{"compound": "WTi", "space_group": "Fd-3m, No. 227", "method": "r²SCAN+SOC", "formation energy [eV/atom]": 0.0}
{"compound": "ScHfIr2", "space_group": "Cmmm", "method": "MACE-MPA-0 (machine-learned potential)", "remark": "doubtful: it relaxed to a cell whose proportions differ from the given one's by over 8%", "formation energy [eV/atom]": -1.0}
{"compound": "ordered Ti1.5Hf0.5AlC", "space_group": "P3m1, No. 156", "method": "PBEsol", "formation energy [eV/atom]": -0.7}
{"compound": "ordered Cs0.5Rb0.5O", "space_group": "C2221, No. 20", "method": "PBEsol", "formation energy [eV/atom]": -1.1}
{"compound": "InHHfF6", "space_group": "P1, No. 1", "method": "WC", "remark": "doubtful: it includes the strain energy of another functional's geometry", "formation energy [eV/atom]": -2.8}
{"compound": "ScPtPdZn", "space_group": "I-4m2", "method": "HSE06", "formation energy [eV/atom]": -1.1}
{"compound": "PtVSi", "space_group": "P63/mmc, No. 194", "method": "HSE06", "formation energy [eV/atom]": -0.9}
{"compound": "BaSb2B2O7", "space_group": "R32", "method": "SevenNet-l3i5+D3(BJ) (machine-learned potential)", "formation energy [eV/atom]": -2.2}